{"compound": "YHfInAl", "space_group": "P4mm", "method": "GGA-PBEsol", "formation energy [eV per atom]": -0.35}